Compound & Symmetry & System & Method & Remark & Result & observed \\
\hline
ordered Zr$_{0.4}$Ti$_{0.6}$C(001) surface & Immm & 7.9-Å-thick slab & GGA-PBEsol & - & work function 3.42 eV & - \\
Zn$_{3}$Hg$_{3}$Se$_{4}$Te$_{2}$ & Cm & - & r²SCAN & - & energy of mixing from Hg3Se2Te and Zn3Se2Te in the P31m structure 16.68 meV/atom & - \\
Lu$_{3}$TlC & Pm-3m & Cl at the C position (Cl$_{\mathrm{C}}$), on 1 of 8 sublattice sites & HSE & - & density of states within about 0.4 eV of the Fermi level 0.250 states/eV per atom & - \\
YAu(100) surface & Cmcm & 7.4-Å-thick slab & HSE & - & calculated band gap 0.00 eV & - \\
Cd$_{2}$Zn$_{3}$S$_{3}$Se$_{2}$ & Cm & neutral S vacancy defect (Vac$_{\mathrm{S}}$) (next to 4 Zn), cell size N$_{atoms}$ = 30 & r²SCAN & - & mean outward shift of the defect site's first shell of neighbours 0.057 Å; largest shift of a host atom 0.750 Å & - \\
Ge$_{2}$N$_{2}$O & Cm & Zn at the Ge position (Zn$_{\mathrm{Ge}}$), on 1 of 12 sublattice sites & HSE & - & calculated widest gap near the Fermi level 2.096 eV; calculated gap between filled and empty levels 1.549 eV; net spin moment of the cell 2 μB; largest spin moment on one atom 0.689 μB & - \\
Ni$_{2}$CuAl$_{5}$ & R3m & - & BEEF-vdW & - & density of states within about 0.4 eV of the Fermi level 0.448 states/eV per atom & - \\
V & Im-3m & (10-10) surface, 11.1 Å film & rev-vdW-DF2 & - & work function 4.16 eV & V (Im-3m): work function 4.44 eV (contact potential) \\
LaAu2AgAl2 & P-3m1 & (10-10) surface, 11.5 Å film & HSE & doubtful: it includes the strain energy of another functional's geometry & surface energy 1.36 J/m2 & - \\
O3-LiMoO$_{2}$(10-10) surface & - & 6.4-Å-thick slab & PBEsol+DMFT & - & calculated band gap 0.00 eV & - \\
B2 TiRu & Pm-3m & Sr at the Ti position (Sr$_{\mathrm{Ti}}$), on 1 of 16 sublattice sites & MACE-MPA-0 (machine-learned potential) & - & substitution energy 4.79 eV & - \\
SrCuCrAs$_{2}$ & I-4m2 & Zr at the Sr position (Zr$_{\mathrm{Sr}}$), on 1 of 5 sublattice sites & GGA-PBEsol & - & substitution energy 1.95 eV & - \\
Bi$_{2}$SbSe$_{3}$ & P-3m1 & Sn at the Bi position (Sn$_{\mathrm{Bi}}$) (site 2 of 2), on 1 of 12 sublattice sites & r2SCAN+D3(BJ) & doubtful & lattice constant c 23.40 Å & - \\
A15-type V$_{3}$Ge & - & Be at the Ge position (Be$_{\mathrm{Ge}}$), on 1 of 8 sublattice sites & r²SCAN & - & lattice constant a 4.721 Å; mean distance from the doped site to its 12 nearest neighbours 2.587 Å; change in volume per atom -0.952 % & - \\
Ta$_{2}$GaC MAX phase & P6$_{3}$/mmc & Na at the Ta position (Na$_{\mathrm{Ta}}$), on 1 of 16 sublattice sites & optB88-vdW & doubtful: it includes the strain energy of another functional's geometry & substitution energy 2.20 eV & - \\
BaSr$_{2}$InO & P4/mmm & neutral Sr vacancy defect (Vac$_{\mathrm{Sr}}$), cell size N$_{atoms}$ = 30 & EV93 & - & density of states within about 0.4 eV of the Fermi level 0.689 states/eV per atom & - \\